DFT results

compound  case  functional  remark  layer-9-to-layer-3 segregation energy, counting atomic layers (negative means favourable) [eV]  E_seg from atomic layer 9 to atomic layer 5 (negative if favourable) [eV]  segregation energy from the ninth to the seventh atomic layer (negative if favorable) [eV]
clean GaAs(001)-c(4×4)β  neutral Mg atom on Ga's site, 1.28 nm² cell  rev-vdW-DF2//r²SCAN+rVV10  r2SCAN+rVV10 missed its lab check; may include the trapping of the dopant's carrier  -0.19  0.01  -0.02
clean GaAs(001)-c(4×4)β, strained by −3.0% in its plane  neutral In atom on Ga's site, 1.20 nm² cell  RPBE//r²SCAN+rVV10  r2SCAN+rVV10 missed its lab check  -0.21  -0.05  -0.03